DFT results

Compound & Space group & System & Method & Remark & Result \\
\hline
C2Cl4N3P & Cmcm & under uniaxial strain of -3% in the [001] direction & r2SCAN+rVV10 & - & reciprocal of the direction-averaged inverse hole effective mass 1.817 m_e; E_strain 2.338 meV per atom; tension-positive uniaxial stress -1.480 GPa \\
monoclinic AlNbO4 & C2/m & +4.5% shear strain between [100] and [010] & PBEsol & - & E_strain 4.445 meV per atom; shear stress 2.702 GPa \\
C12H14N4O6Zn & P-1 & 0.5 GPa & DSH & - & theoretical min. direct gap 6.146 eV \\
Co4IrRhSi2 & P-4m2 & - & PBEsol & - & electronic DOS in a window of about ±0.2 eV centered on the Fermi energy 1.242 states/eV per atom; degree of spin polarisation around E_F -69.04 %; largest local spin magnetic moment μ_spin 1.472 Bohr magnetons \\
Cu6V2S4TeSe3 & Cm & (001) biaxial strain, ε_∥ = +1%, ε_⊥ = 0 & r2SCAN & doubtful & m_e* 1.62 m_e \\
Pb3CdSe4 & P4/mmm & - & HSE12s & - & theoretical min. direct gap 0.653 eV \\
ordered YP0.8Sb0.2 & R-3m & biaxial ε_∥ = -3%, (10-10) plane & v2-sregTM & - & electronic DOS in a window of about ±0.2 eV centered on the Fermi energy 0.156 states/eV per atom \\
Ca2YFe3O8 & P4/mmm & - & PBEsol & - & magnetic moment 0.73 μ_B/atom \\
alpha-oxygen & - & under uniaxial strain of +2% in the [010] direction & HISS & - & theoretical electronic band gap 5.58 eV \\
Y2AuMg & Fm-3m & biaxial ε_∥ = +1%, (111) plane & r2SCAN & - & electronic DOS in a window of about ±0.2 eV centered on the Fermi energy 0.700 states/eV per atom; average v_F 4.156 10⁵ m/s; E_strain 1.963 meV per atom; mean in-plane stress σ_∥ (positive = tensile) 1.276 GPa \\
ordered Ga0.375Al0.625N & Pm & Pm chemical order, 50% hetero-pairs & PBEsol & - & volume per atom 10.8 Å³ per atom \\
TiBi & P6_3/mmc & starting from the NiAs-type structure & optB88-vdW & doubtful: it includes the strain energy of another functional's geometry & enthalpy of formation -0.12 eV per atom \\